Within HSE06, Rb2PtO2 [Immm] is found to have a calculated bandgap energy of 3.2 eV.

Within HSE06, ordered Sr0.5Ca0.5SnN2 [R-3m] is found to have a calculated bandgap energy of 2.5 eV.

Cs2ZnBrCl3 [Pnma] was studied in HSEsol, where its calculated bandgap energy equals 5.8 eV.

CsKTe [Pnma] was studied in HSE06, where its calculated bandgap energy equals 2.9 eV.